Sn replacing Ga near the interface of an amorphous HfO2 layer on amorphous InGa3Zn2O8, depth in a-InGa3Zn2O8 = 1.2 Å, relative to interface 1 by r2SCAN (remark: one site in one model; one charge is only metastable; the glass itself may hold the carrier; includes a wider rearrangement of the stack; the same calculation in HSE06 missed its lab check) -> 0/-1 trap level above the valence band edge of amorphous InGa3Zn2O8 2.19 eV